Simulation summary

compound; system; theory; remark; electron affinity (EA) [eV]
SnZrS₄; atomically thin sheet; LDA; -; 6.49
Mo2S3Se; sheet, +0.5% biaxial strain in its plane; MS2; doubtful; 4.05
BiSb5Se3Te6; sheet, +1.5% uniaxial strain along a shortest lattice vector; PBEsol; -; 4.52
SnMg₂Br₆; atomically thin sheet; PBEsol; -; 3.37
gallium(II) sulfide; atomically thin sheet, at the lattice parameters of GaSe; PBE; -; 4.74
gallium telluride; atomically thin sheet, isotropic in-plane strain of +1.5%; rev-vdW-DF2; -; 4.05
InSbTe3; sheet, +2% uniaxial strain along a shortest lattice vector; r2SCAN; doubtful; 4.63
GaIn₅S₆; atomically thin sheet; r2SCAN; doubtful; 4.30
As₂STe₂; atomically thin sheet; PBE+D3; doubtful; 5.21
WSe2; sheet; PBEsol; -; 3.47
bismuth chloride; atomically thin sheet, uniaxial ΔL/L_0 = +0.8% along the in-plane direction orthogonal to a shortest lattice vector; HSE06; -; 4.25
BSb; sheet, +1.2% biaxial strain in its plane; r2SCAN; -; 4.24
chromium sulfide bromide; atomically thin sheet, uniaxial ΔL/L_0 = -1.2% along the in-plane direction orthogonal to a shortest lattice vector; MS2; -; 4.89
PbSnSSe; atomically thin sheet; PBEsol; doubtful; 2.91
GeCrTe₃; atomically thin sheet, isotropic in-plane strain of +3.2%; HSE06; -; 4.37
ZnCdP2S6; sheet, -2% biaxial strain in its plane; PBE; -; 3.83
PdPtSe₂S₂; atomically thin sheet; PBEsol+SOC; doubtful; 4.47
MoWS₄; atomically thin sheet; HSE06@PBE; -; 3.74
BiSbS₃; atomically thin sheet, isotropic in-plane strain of +1.6%; HSE06@PBE; doubtful; 5.19
SnO; sheet; PBE; -; 2.22
phosphorus; atomically thin sheet, +1.6% uniaxial strain along the shortest lattice vector; PBEsol; -; 4.20
GeBi2Te4; sheet; vdW-DF2; -; 4.67
zirconium disulfide; atomically thin sheet; PBE; -; 5.27
Pb₄Te₃Se; atomically thin sheet; PBE; doubtful; 3.45